Simulation summary

| formula | symmetry | system | method | result |
|---|---|---|---|---|
| Nb2Ru | P-3m1 | at 4 GPa | MS0 | density of states within about 0.2 eV of the Fermi energy 0.416 states/eV per atom |
| In3GaN3Sb | R3m | - | HSE06 | density of states within about 0.2 eV of the Fermi energy 0.146 states/eV per atom |
| In2SnGeS4 | P2/m | - | r²SCAN | density of states within about 0.2 eV of the Fermi energy 0.389 states/eV per atom; Voigt–Reuss–Hill shear modulus 25.50 GPa; VRH-averaged elastic modulus E 67.55 GPa; VRH Poisson's ratio 0.324; polycrystalline longitudinal sound velocity 4.369 km/s; polycrystalline transverse sound velocity 2.228 km/s |
| Sc3RhIn2 | P4/mmm | - | r²SCAN | density of states within about 0.2 eV of the Fermi energy 0.581 states/eV per atom |
| MnCo2FeN | P4/mmm | - | r²SCAN | density of states within about 0.2 eV of the Fermi energy 0.589 states/eV per atom; spin polarisation of the electronic states near the Fermi level -60.07 %; max. atomic spin moment m_s 3.208 μ_B |
| NbRhCu4 | F-43m | at 3 GPa | r2SCAN+rVV10 | density of states within about 0.2 eV of the Fermi energy 0.290 states/eV per atom |
| ZrIrAgIn | F-43m | - | r²SCAN | density of states within about 0.2 eV of the Fermi energy 0.684 states/eV per atom; avg. Fermi velocity v_F 3.954 10⁵ m/s |
| HfZrGe2 | R-3m | - | r²SCAN | density of states within about 0.2 eV of the Fermi energy 0.216 states/eV per atom; avg. Fermi velocity v_F 5.519 10⁵ m/s; direction-averaged Drude plasma frequency 2.785 eV; bare in-plane plasma frequency ω_p,ab 2.777 eV; c-axis Drude plasma frequency 2.800 eV; bulk resistivity × MFP, directional mean 37.20 10⁻¹⁶ Ω m² |
| LaAuZn2Sn | I4mm | - | WC | density of states within about 0.2 eV of the Fermi energy 0.420 states/eV per atom |
| NiSn | P6_3/mmc | +0.75% uniaxial strain along [0001] | HSEsol | density of states within about 0.2 eV of the Fermi energy 0.384 states/eV per atom; avg. Fermi velocity v_F 9.573 10⁵ m/s; ΔE vs. the undeformed cell 0.407 meV/atom; axial stress under uniaxial loading (tensile positive) 1.146 GPa |
| LaPtPdIn | R3m | - | LDA | density of states within about 0.2 eV of the Fermi energy 0.516 states/eV per atom; avg. Fermi velocity v_F 5.444 10⁵ m/s |
| Ba2LaPdO6 | Fm-3m | - | PBEsol | density of states within about 0.2 eV of the Fermi energy 0.815 states/eV per atom; Voigt–Reuss–Hill shear modulus 44.06 GPa; VRH-averaged elastic modulus E 118.9 GPa; C11 260.9 GPa; C12 66.22 GPa; C44 24.24 GPa |
| SrPt2ZnIn | I-4m2 | - | PBEsol | density of states within about 0.2 eV of the Fermi energy 0.416 states/eV per atom; Voigt–Reuss–Hill shear modulus 24.02 GPa; VRH-averaged elastic modulus E 66.50 GPa; C11 111.9 GPa; C12 71.94 GPa; C13 92.63 GPa |
| ordered W0.75Mo0.25N | Pm | - | SG4 | density of states within about 0.2 eV of the Fermi energy 0.696 states/eV per atom |
| LaAg4Ga2 | I4/mmm | - | r2SCAN+D3(BJ)-ATM+SOC | density of states within about 0.2 eV of the Fermi energy 0.374 states/eV per atom |
| Zr4N | Cmmm | - | LDA | density of states within about 0.2 eV of the Fermi energy 0.755 states/eV per atom |